DFT results

formula  space group  functional  theoretical direct band gap [eV]
ZrHfSe4  Pmmn  HSE06@PBE  1.142